Computed values

| Formula | Symmetry | Functional | Remark | Result | measured |
|---|---|---|---|---|---|
| low-temperature phase MnBi | P63/mmc | r2SCAN meta-GGA | - | calculated band gap 0.00 eV | band gap = 0 eV (low-temperature phase, NiAs type, metallic, no gap) |
| hexagonal Y₅NiPb₃ | P6₃/mcm, hexagonal | r2SCAN meta-GGA | - | magnetization M 0.00 μB per atom | - |
| tetragonal PrOBr (praseodymium oxybromide) | P4/nmm, tetragonal | DFT (PBE) | 4f moments left out | magnetization M 0.00 μB per atom | - |
| triclinic FePdF₅ | P1̄, triclinic | r2SCAN meta-GGA | - | magnetization M 0.43 μB per atom | - |